film of WN(101̄0) on MgB₇(010); r2SCAN+rVV10 (remark: this method failed a lab check: work of separation); work of separation 2.07 J/m²
film of Li(100) on VNi₃(001); r2SCAN+rVV10; work of separation 2.54 J/m²; shortest distance across 2.42 Å; contact potential -1.52 eV
film of Mg(0001) on Fe₂O₃(011̄2), coincidence cell 3; r2SCAN+rVV10 (remark: this method failed a lab check: work of separation); work of separation 2.34 J/m²
I4/mcm Co2B(110) on P42/mnm MnO2(100); r2SCAN+rVV10 (remark: this method failed a lab check: work of separation); work of separation 3.07 J/m²
film of RbTmO₂(101̄4) on TiO₂(101) (I4₁/amd); r2SCAN+rVV10; work of separation 0.869 J/m²; shortest distance across 1.77 Å; interface dipole -2.10 eV
film of HfC(100) on Ru(0001), coincidence cell 2; r2SCAN+rVV10; work of separation 3.49 J/m²; shortest distance across 2.07 Å; contact potential -0.845 eV
film of PrN(100) on Mg₄Ta₂O₉(0001); r2SCAN+rVV10; work of separation 1.24 J/m²; shortest distance across 2.04 Å; interface dipole 1.25 eV
film of BaSrTi₂O₆(100) [perovskite (110)] on BiFeO₃(112̄0); r2SCAN+rVV10; work of separation 2.63 J/m²; shortest distance across 1.91 Å; interface dipole -0.502 eV
film of Li(110) on hexagonal Co(101̄0), coincidence cell 4; r2SCAN+rVV10; work of separation 2.27 J/m²; shortest distance across 2.46 Å; contact potential -1.51 eV
film of Mo₂GaC(0001) on Si₂N₂O(110); r2SCAN+rVV10 (remark: this method failed a lab check: work of separation); work of separation 2.60 J/m²
P63/mmc Ti2AlN(0001) on Cmcm ZrSi2(010); r2SCAN+rVV10; work of separation 5.38 J/m²; shortest distance across 2.56 Å; contact potential -0.521 eV
film of MoSe₂(0001) on Ba₂NF(101̄4); r2SCAN+rVV10; work of separation 0.600 J/m²; shortest distance across 3.37 Å; interface dipole 1.99 eV
film of fcc Co(110) on cubic CdSe(110); r2SCAN+rVV10 (remark: this method failed a lab check: work of separation); work of separation 1.75 J/m²
Ag(111)/MoN(101̄0) (δ-MoN structure) stack; r2SCAN+rVV10; work of separation 1.49 J/m²; work of adhesion (at most twice the metal's surface energy) 1.49 J/m²; contact angle 78.4 degrees; spacing 2.04 Å
film of Sb₂Te₃(0001) on InP(111)A, coincidence cell 2; r2SCAN+rVV10; work of separation 0.400 J/m²; shortest distance across 3.18 Å; interface dipole -0.383 eV
film of Ba₂SnO₄(001) on NaBr(100); r2SCAN+rVV10; work of separation 0.647 J/m²; shortest distance across 2.47 Å; interface dipole -2.01 eV
film of ZrC(100) on BaMg₂Sb₂(101̄1); r2SCAN+rVV10 (remark: this method failed a lab check: work of separation); work of separation 0.771 J/m²
film of TiSi(001) on YSi(010); r2SCAN+rVV10; work of separation 1.81 J/m²; shortest distance across 2.67 Å; contact potential 1.56 eV
I4/m Zr5Te4(110) on Fm-3m Au(110), fit 4; r2SCAN+rVV10; work of separation 1.57 J/m²; shortest distance across 2.69 Å; contact potential -1.51 eV
film of KTaO₃(100) on SrTiO₃(100); r2SCAN+rVV10; work of separation 1.16 J/m²; shortest distance across 2.03 Å; interface dipole -2.65 eV
film of AlP(100) on InN(101̄0); r2SCAN+rVV10; work of separation 2.23 J/m²; shortest distance across 1.82 Å; interface dipole 0.678 eV
Fm-3m Au(110) on F-43m CuBr(110); r2SCAN+rVV10 (remark: this method failed a lab check: work of separation); work of separation 0.942 J/m²
film of Ti₅Al₂C₃(0001) on HfS₃(001); r2SCAN+rVV10 (remark: this method failed a lab check: work of separation); work of separation 3.88 J/m²
film of SrCN₂(011̄2) on AgScO₂(0001); r2SCAN+rVV10; work of separation 1.00 J/m²; shortest distance across 2.14 Å; interface dipole -0.460 eV